{"formula": "the reaction CH3N(CH2)CH2CH(CH3)O* → CH3NCH2CH(CH3)O* + CH2* on Al/Cu-terminated θ-CuAl2(101)", "xc": "harmonic transition-state theory on rev-vdW-DF2", "remark": "this method missed its lab check on barriers", "log₁₀(k_−1/s⁻¹), reverse step, per site with θ = 1 for each reacting adsorbate, T = 300 °C": 0.3}
{"formula": "the reaction H2O2* → 2 OH* on Ir(111) precovered with 1.9 (Cp) per nm²", "case": "1.61 nm² cell", "xc": "harmonic transition-state theory on RPBE//rev-vdW-DF2", "remark": "the layer has a lower arrangement that the search missed", "log₁₀(k_−1/s⁻¹), reverse step, per site with θ = 1 for each reacting adsorbate, T = 300 °C": -7.7}